Simulation summary

We ran harmonic transition-state theory on optB88-vdW//rev-vdW-DF2 on the reaction MoCp(CO)3* → MoCp(CO)2* + CO* on Mo(110) (remark: the same calculation in rev-vdW-DF2 missed its lab check on barriers) and found that its decadic logarithm of the forward rate coefficient in s⁻¹ at 200 °C is 8.5, its decadic logarithm of the forward rate coefficient in s⁻¹ at 300 °C is 9.4, its decadic logarithm of the forward rate coefficient in s⁻¹ at 400 °C is 10.0 and its log10 of the backward rate constant in site⁻¹ s⁻¹ at 300 °C and unit coverages is 8.5. When the bond scission of adsorbed CH₃C(C)C(CH₃)CO that gives CH₂C(C)C(CH₃)CO* and H* on ruthenium (10-15) is calculated with harmonic transition-state theory on RPBE//rev-vdW-DF2, the decadic logarithm of the forward rate coefficient in s⁻¹ at 200 °C is 11.1, the decadic logarithm of the forward rate coefficient in s⁻¹ at 300 °C is 11.3, the decadic logarithm of the forward rate coefficient in s⁻¹ at 400 °C is 11.5 and the log10 of the backward rate constant in site⁻¹ s⁻¹ at 300 °C and unit coverages is 7.0. When dissociation of adsorbed AlH(CH₃)₂I into AlH(CH₃)₂* and I* on Al-terminated Al₃Ti(110) is calculated with harmonic transition-state theory on optB88-vdW//rev-vdW-DF2 (remark: the same calculation in rev-vdW-DF2 missed its lab check on barriers; a bond is so stretched that an adsorbate may be little more than its pieces; the path may not begin at the reactant's pose), the decadic logarithm of the forward rate coefficient in s⁻¹ at 200 °C is 9.8, the decadic logarithm of the forward rate coefficient in s⁻¹ at 300 °C is 10.2 and the decadic logarithm of the forward rate coefficient in s⁻¹ at 400 °C is 10.4. When cyclo[CH(O)CHCHCHCH](ads) → CHCHCHCHCHO(ads) on Ir(111) is calculated with harmonic transition-state theory on optB88-vdW//rev-vdW-DF2 (remark: the same calculation in rev-vdW-DF2 missed its lab check on barriers), the decadic logarithm of the forward rate coefficient in s⁻¹ at 200 °C is 5.7, the decadic logarithm of the forward rate coefficient in s⁻¹ at 300 °C is 7.1, the decadic logarithm of the forward rate coefficient in s⁻¹ at 400 °C is 8.1 and the base-10 logarithm of the reverse reaction rate constant in s⁻¹ at 300 °C is 6.0.